First-principles data

G0W0 with the Bethe-Salpeter equation (from r2SCAN) run on NaBC4O8 (I-42m, tetragonal) (remark: estimated for the indirect exciton, with the direct one at 4.49 eV) finished: theoretical optical band gap (G0W0-BSE) = 4.36 eV
r2SCAN+rVV10 run on SnCdS3 (R-3, rhombohedral) finished: frequency ω of the phonon with the highest Raman intensity = 336 1/cm, Raman efficiency of the most intense line above 50 cm⁻¹ = 3829.0 10⁻⁹ per cm and steradian, Raman efficiency summed over all non-longitudinal modes above 50 cm⁻¹ = 6506.5 10⁻⁹ per cm and steradian, integrated intensity of the strongest Raman peak relative to the total above 50 cm⁻¹ (LO modes excluded) = 59 %, maximum phonon frequency ω_max at the Gamma point (no NAC) = 347 1/cm
r2SCAN run on ScAl(BO3)2 (R-3) finished: ρ_calc = 3.53 g/cm^3, energy relative to competing phases = -2 meV per atom, atomization energy per atom = 6.80 eV/atom
HSE06 run on Cu2BaO2 (I41/amd, tetragonal) finished: formation enthalpy = -1.42 eV/atom